DFT results

At the PBE level, the (010) WNb2CN2 surface in Amm2 (slab thickness = 8.8 Å) (remark: doubtful: it includes the strain energy of another functional's geometry) shows a surface formation energy of 2.9 J m⁻². At the PET-OMAD-S (machine-learned potential) level, the (10-10) surface of wurtzite CdSe in P63mc (14.9 Å film) shows a surface formation energy of 0.3 J m⁻². At the PBEsol level, the (11-20) aluminium diboride surface in P6/mmm (slab thickness = 12.0 Å) shows a surface formation energy of 2.3 J m⁻². According to rigid-ion Morse (force field), the (100) tin(IV) oxide surface in I4/m (slab thickness = 16.2 Å) has a surface formation energy of 1.3 J m⁻². According to PBE, the (11-20) calcium hydride chloride surface in P6_3/mmc (slab thickness = 7.7 Å) has a surface formation energy of 0.5 J m⁻². According to LAK, the (100) lithium metagermanate surface in Cmc2_1 (slab thickness = 14.5 Å) (remark: doubtful: it includes the strain energy of another functional's geometry) has a surface formation energy of 0.7 J m⁻². According to EAM (force field), the (0001) surface of TiW4 in R-3m (13.8 Å film) has a surface formation energy of 3.3 J m⁻². At the PBEsol level, the (11-20) surface of Al4P3Sb in R3m (9.9 Å film) shows a surface formation energy of 0.8 J m⁻². At the MACE-MPA-0 (machine-learned potential) level, the (010) beta-manganese(II) pyrovanadate surface (slab thickness = 8.5 Å) shows a surface formation energy of 0.7 J m⁻². According to PW91, the (11-20) GaInNSb surface in R3m (slab thickness = 3.9 Å) has a surface formation energy of 0.3 J m⁻². According to MACE-MPA-0 (machine-learned potential), the (11-20) Pb2RbAsBr2 surface in P-6m2 (slab thickness = 6.4 Å) has a surface formation energy of 0.3 J m⁻². According to r2SCAN, the (110) aluminium antimonide surface (slab thickness = 4.4 Å) has a surface formation energy of 0.5 J m⁻². According to PBEsol, the (0001) vanadium digermanide surface in P6_222 (slab thickness = 10.9 Å) has a surface formation energy of 1.8 J m⁻². According to PBE, the (100) ordered Ga0.8Al0.2P surface in Imm2 (slab thickness = 7.8 Å) has a surface formation energy of 0.8 J m⁻². According to PET-OMat-S (machine-learned potential), the (100) Ni2Fe surface in I4/mmm (slab thickness = 3.8 Å) has a surface formation energy of 2.4 J m⁻². At the MACE-MPA-0 (machine-learned potential) level, the (010) WSiGe surface in Pmmn (slab thickness = 4.0 Å) shows a surface formation energy of 1.7 J m⁻². At the AM05 level, the (010) ordered Sc0.4In0.4Al0.2N surface in Imm2 (slab thickness = 4.6 Å) (remark: doubtful: it includes the strain energy of another functional's geometry) shows a surface formation energy of 1.0 J m⁻². According to AM05, the (010) surface of PdNiSi2 in Pmn21 (5.3 Å film) (remark: doubtful: it includes the strain energy of another functional's geometry) has a surface formation energy of 2.0 J m⁻². At the PBE level, the (110) surface of IrNi2Cu in Pmmm (4.2 Å film) shows a surface formation energy of 1.9 J m⁻². According to PBEsol, the (100) Ru2LaSi2 surface in I4/mmm (slab thickness = 4.2 Å) has a surface formation energy of 2.2 J m⁻². At the PBE level, the (110) antifluorite dilithium oxide surface (slab thickness = 4.9 Å) shows a surface formation energy of 1.0 J m⁻². According to PBEsol, the (110) zinc blende magnesium selenide surface (slab thickness = 6.3 Å) has a surface formation energy of 0.5 J m⁻². At the PET-OMat-S (machine-learned potential) level, the (100) VYAs4 surface in Pmn2_1 (slab thickness = 7.1 Å) shows a surface formation energy of 0.6 J m⁻². According to MACE-MPA-0 (machine-learned potential), the (110) surface of orthorhombic tridymite (SiO2) in C2221 (4.4 Å film) has a surface formation energy of 0.6 J m⁻². Experimentally, SiO2 (amorphous) has a mean surface energy of 0.259 J/m² (296 K, surface enthalpy, dried precipitated silica gel, heat of solution calorimetry). According to r2SCAN+SOC, the (010) surface of TiTaAl4 in Amm2 (3.9 Å film) (remark: doubtful: it includes the strain energy of another functional's geometry) has a surface formation energy of 2.0 J m⁻². According to optB86b-vdW, the (001) delta′-dititanium nitride surface in I4_1/amd (slab thickness = 8.8 Å) (remark: doubtful: it includes the strain energy of another functional's geometry) has a surface formation energy of 2.2 J m⁻². At the PET-MAD-S 1.6 (machine-learned potential) level, the (001) Bi2Li9Sb surface in Immm (slab thickness = 21.0 Å) shows a surface formation energy of 0.6 J m⁻². According to SevenNet-l3i5 (machine-learned potential), the (11-20) surface of NaBiTe2 in R-3m (9.0 Å film) has a surface formation energy of 0.2 J m⁻². At the PBEsol level, the (100) Hf3Ge2 surface in P4/mbm (slab thickness = 10.6 Å) shows a surface formation energy of 2.4 J m⁻². At the PET-OMat-S (machine-learned potential) level, the (100) CrB-type calcium monosilicide surface (slab thickness = 9.0 Å) shows a surface formation energy of 0.9 J m⁻². At the rev-vdW-DF2 level, the (11-20) Al2GaPAs2 surface in P3m1 (slab thickness = 5.9 Å) (remark: doubtful: it includes the strain energy of another functional's geometry) shows a surface formation energy of 0.9 J m⁻². At the PBE level, the (110) rock salt hafnium(IV) carbide surface in Fm-3m (slab thickness = 14.5 Å) (remark: doubtful: it includes the strain energy of another functional's geometry) shows a surface formation energy of 3.6 J m⁻². In experiments on HfC (phase not stated), the mean surface energy is 2.13 J/m² (1723 K, multiphase equilibrium).